Simulation summary

Formula; Space group; System; Method; Remark; Result
InGa2NSb2; Cm, #8; -; PET-OMat-S (machine-learned potential); -; lowest zone-center optical phonon frequency (negative if imaginary) 44.76 1/cm
Al2Te3; I41md; -; TASK; -; average electron effective mass 0.44 m₀
Mg2Mn2S3Se; Cm; +2% uniaxial strain along [001]; PBEsol; -; net magnetization 0.00 μB/atom
rhombohedral Al4C3; R-3m; -; LDA; -; average electron effective mass 0.35 m₀
FeRu3; I4/mmm, #139; -; SevenNet-l3i5 (machine-learned potential); "not the ground state; without LO-TO splitting"; highest optical phonon frequency at Γ 221 1/cm
MgV2O5; Cmcm, #63; at 12 GPa; PBEsol; -; directionally averaged hole effective mass (harmonic mean) 3.193 m₀
Be8HfSc3; Fmmm, #69; -; LDA; -; electronic DOS in a window of about ±0.4 eV centered on the Fermi energy 0.671 states/eV per atom
Mo3Au2; I4/mmm; -; HISS+SOC; -; atomic volume 16.2 Å³/atom